Calculated properties

N6 W1 Zr3 [Iba2]
functional: r2SCAN
shear modulus μ: 91 GPa
elastic modulus: 229 GPa

K2 Pd1 Te2 [Immm]
functional: r2SCAN
bulk modulus B: 25 GPa

EuGe2-type calcium disilicide [P-3m1], (11-22) surface plane
functional: r2SCAN
E_vac − E_F: 3.44 eV

TiV2O4 [Fd-3m]
functional: r2SCAN+U with independent particles and r2SCAN+U's gap, where absorption reaches 1 per μm
remark: by direct transitions alone, 0.12 eV above the indirect gap
photon energy at which the absorption coefficient reaches 1 μm⁻¹: 1.44 eV

Bi1 Cd1 O3 [R3], temperature: 300
functional: HSE06
c-axis lattice thermal conductivity at 300 K from the Boltzmann transport equation with HSE06: 1.84 W m⁻¹ K⁻¹

Cd1 Cu1 O4 V1 [Cmcm]
functional: HSE06
remark: with a line 100% as strong at 816 cm⁻¹
wavenumber of the most intense infrared band calculated with HSE06: 721 cm⁻¹

Sr4Zr3O10 [Pbca]
functional: HSE06
ΔH_f: -3.34 eV atom⁻¹

B4 Dy2 Fe5 [Fmmm]
functional: r2SCAN
remark: 4f moments left out; the magnetic order is undecided
magnetization M: 0.46 μB/atom

Ag8 Al4 Sr1 [I4/mmm], (101) surface plane
functional: r2SCAN
surface energy: 0.98 J/m^2

Cd2 O1 S1 [I-42d]
functional: Boltzmann equation in r2SCAN
off-diagonal fraction κ_OD/κ_L at 300 K (BTE, r2SCAN): 2.51 %
anisotropy factor κ_lat(max)/κ_lat(min) at T = 300 K from the BTE with the r2SCAN meta-GGA: 1.09
lowest directional κ_L at 300 K (r2SCAN, phonon BTE): 4.87 W m⁻¹ K⁻¹
average phonon linewidth-to-frequency ratio at 300 K from the Boltzmann transport equation with r2SCAN: 1.26 %
orientation-averaged phonon thermal conductivity at 300 K from r²SCAN Boltzmann transport calculations: 5.18 W m⁻¹ K⁻¹

B1 Na3 P2 [P2_1/c]
functional: perturbation theory (r2SCAN)
ε_inf specified in the AMSET settings: 4.5

Si1 Tc2 [Pnma], spin-orbit: if heavy
functional: isotropic Eliashberg theory in r2SCAN
superconducting T_c within the isotropic approximation to Eliashberg theory: 7.3 K

Mg3 Ni1 O4 [Pm-3m]
functional: HSE06
phonon mean free path at 50% cumulative lattice thermal conductivity at 300 K (BTE, HSE06): 198.7 nm
4-phonon scattering normalised by total scattering for heat-transporting modes at 300 K (phonon Boltzmann equation, HSE06 hybrid DFT): 5.8 %

O5 Sb1 V1 [C2/c]
functional: HSE06
theoretical VBM–CBM gap: 3.50 eV

Sb1 Si1 Te3 [R-3]
functional: r2SCAN+D4
ΔH_f: -0.14 eV atom⁻¹

hexagonal cadmium(II) selenide
functional: r2SCAN
ΔH_f: -0.77 eV atom⁻¹
lab value: formation enthalpy = -136 kJ/mol, or -0.705 eV/atom (hexagonal)

As1 K2 S3 [P2_1/c], temperature: 300
functional: Boltzmann equation in r2SCAN
average phonon linewidth-to-frequency ratio at 300 K from the Boltzmann transport equation with r2SCAN: 14.29 %

Be1 Hg3 Se4 [I-42m]
functional: r2SCAN+rVV10
electron density-of-states effective mass: 0.04 m0
hole density-of-states effective mass: 1.06 m0
minimum interband spacing to the next-higher band over near-edge electron states: 2.14 eV
minimum directional electron effective mass: 0.04 m0
electron effective mass in the heaviest direction: 0.07 m0
splitting between the spin-up and spin-down conduction band minima: 0.00 eV

GaAlO2 [Ima2]
functional: r2SCAN
density: 4.21 g/cc
formation energy with respect to competing phases: 298 meV per atom
crystal binding energy relative to isolated atoms: 5.24 eV atom⁻¹

Sc2 Y1 [R-3m]
functional: r2SCAN
density: 3.59 g/cc
formation energy with respect to competing phases: 60 meV per atom
crystal binding energy relative to isolated atoms: 4.00 eV atom⁻¹
density of states at the Fermi energy: 0.81 per eV per atom

HoCoSn [Pnma]
functional: r2SCAN
bandwidth of hyperbolic dispersion: 0.00 eV
C* (CIE L*C*h): 1
L* value: 72
a*: 1
b* value: 1
minimum principal-axis plasma energy ħω_p,min: 1.55 eV

GeTeO5 [P21]
functional: r2SCAN
magnetization M: 0.00 μB/atom

Sb2 Se5 Sn2 [P-3m1]
functional: r2SCAN
magnetization M: 0.00 μB/atom

Co3 Ge5 Tb2 [Ibam], wavelength: 633, thickness: 10
functional: PBEsol
mean absorption cross section per unit volume of a small sphere in water at wavelengths from 400 to 700 nm: 11.2 μm² per μm³
mean absorption cross section per unit volume of a small sphere in water at wavelengths from 700 to 1350 nm: 5.9 μm² per μm³
avg. imaginary dielectric constant from band-to-band transitions (800–2500 nm): 27.4

VP2O7 [C2/c]
functional: r2SCAN+U
ΔH_f: -2.44 eV atom⁻¹

Ba8In2Ga [P-1], gap: HSE06, wavelength: 193, period: 100, width: 30, height: 150
functional: Meep, on PBEsol
193 nm extinction ratio as a wire-grid polarizer: -4.3 dB
transmittance of the wire-grid polariser at a wavelength of 193 nm: 8 %

Li2ZnGeO4 [Pc]
functional: r2SCAN
density: 4.16 g/cc
formation energy with respect to competing phases: -35 meV per atom
crystal binding energy relative to isolated atoms: 4.53 eV atom⁻¹

Mg2 N2 Zn1 [I4/mmm]
functional: r2SCAN
volume: 15.9 A^3/atom

As1 Se2 [C2]
functional: perturbation theory (r2SCAN)
ε_inf specified in the AMSET settings: 10.1

CsZnAuSe2 [Cmme]
functional: r2SCAN
density: 6.27 g/cc
formation energy with respect to competing phases: -12 meV per atom
crystal binding energy relative to isolated atoms: 3.02 eV atom⁻¹

orthorhombic palladium diselenide
functional: r2SCAN+rVV10, with independent particles
imaginary refractive index k of the film at 365 nm: 2.11
film refractive index at 365 nm: 2.61

Zn3BeSe4 [P-43m], temperature: 300, mass of: Zn, mass: 200.6
functional: Boltzmann equation in r2SCAN, with Zn's mass set to 200.6
κ_l,avg (300 K, BTE, r2SCAN, mass of one element modified): 8.02 W m⁻¹ K⁻¹
lattice thermal conductivity along the most conductive direction at 300 K (BTE, r2SCAN, atomic mass of one element changed): 8.02 W m⁻¹ K⁻¹
lattice thermal conductivity along the least conductive direction at 300 K (BTE, r2SCAN, one element's atomic mass modified): 8.02 W m⁻¹ K⁻¹
r2SCAN-BTE phonon thermal conductivity anisotropy factor (highest/lowest direction) at 300 K after changing the atomic mass of one element: 1.00
isotopically pure average lattice thermal conductivity at 300 K (r2SCAN, BTE, one element's mass changed): 8.74 W m⁻¹ K⁻¹
mean relative phonon linewidth at 300 K (BTE, r2SCAN, one element's mass changed): 0.79 %